Calculated properties

Calculations on CrVZrN3 (chromium vanadium zirconium nitride) (space group P3m1) (biaxially strained by -0.75% in the (0001) plane) with LDA yield a DOS within ~0.2 eV of EF of 0.561 states/eV per atom, a spin polarization near the Fermi level of 5.45 %, a maximum atom-resolved spin moment of 1.740 Bohr magnetons, a magnetocrystalline anisotropy energy (positive for an easy axis) of -0.008 meV atom⁻¹, a volumetric magnetocrystalline anisotropy Kmc (positive for easy axis, negative for easy plane) of -0.136 MJ/m³ and a mL (most magnetic element) of -0.021 Bohr magnetons.

With HSE06, we obtain for Ca2YSe3 (calcium yttrium selenide) (space group P-3m1) a lowest optical-branch frequency at the BZ center (negative for an imaginary mode) of 93.04 cm^-1.

Calculations on Tl2SrSe2O8 (space group R-3m) with PBEsol yield a C33 of 52.02 GPa, a C44 of 11.34 GPa, an isotropic Poisson ratio (VRH) of 0.413, a longitudinal sound velocity vl (polycrystalline) of 2.683 km s⁻¹, a speed of sound (shear waves, polycrystal) of 1.032 km s⁻¹ and a Debye temperature from elastic constants of 138.0 K.

Calculations on C2H6O6 (space group P2_1/c) (under 6 GPa pressure) with HSE06+BSE yield an EB of the lowest-lying direct exciton of 2.932 eV, a lowest bright exciton energy of 4.391 eV and a refractive index at 589 nm including excitonic effects of 1.716.

With HSE06, we obtain for KRb5Au2Br4 (potassium rubidium gold bromide) (space group C2/m) a calculated band-gap energy of 3.8 eV.

With SOGGA, we obtain for Cu3AsTe4 (space group I-42m) a DOS within ~0.2 eV of EF of 0.362 states/eV per atom.

With Stillinger-Weber (force field), we obtain for HgCd4Se2Te3 (space group R3m) an average volume per atom of 31 Å³ per atom.

Calculations on Y5Ti3N8 (space group R-3m) with PET-MAD-S 1.6 (machine-learned potential) yield a C44 of 143.8 GPa, an isotropic Poisson ratio (VRH) of 0.198, a longitudinal sound velocity vl (polycrystalline) of 8.008 km s⁻¹, a speed of sound (shear waves, polycrystal) of 4.916 km s⁻¹ and a Debye temperature from elastic constants of 694.8 K.

With optB88-vdW, we obtain for YNaRbCsCl6 (space group F-43m) a calculated minimum vertical band gap of 5.086 eV.

Calculations on Co7Ag (space group Fmm2) (+2% biaxial strain in the (001) plane) with PBEsol yield a net magnetic moment μ of 1.4 μB/atom.

With N12-SX, we obtain for Ba2UMnS6 (barium uranium manganese sulfide) (space group Fm-3m) a net magnetic moment μ of 0.5 μB/atom.

With PET-OMat-S (machine-learned potential), we obtain for ScCu4Sb2 (scandium copper antimonide) (space group P4_2/mnm) an average volume per atom of 17 Å³ per atom.

Calculations on Sr2UZnO6 (space group Fm-3m) with SevenNet-l3i5 (machine-learned potential) (remark: without LO-TO splitting) yield a highest Γ-point phonon frequency of 739 cm^-1.

With r²SCAN, we obtain for HgLi2GeS2Se2 (space group Fmm2) (biaxially strained by +1% in the (001) plane) an average volume per atom of 23 Å³ per atom.

With HSEsol, we obtain for intermetallic AgCo4Ni3 (space group P3m1) (biaxially strained by -0.75% in the (0001) plane) a calculated band-gap energy of 0.0 eV.

With r²SCAN, we obtain for intermetallic NiCo2Pd (space group P3m1) an average volume per atom of 12 Å³ per atom.